Simulation summary

Task: estimate the r²SCAN result for an ordered alloy with Pd on 1 of 16 Mo sites in Mo in Im-3m (neutral Mo15Pd cell of symmetry Pm-3m) (remark: good to about 1 Å³).
Answer: ΔV per Pd atom vs. the undoped host -0.4 Å³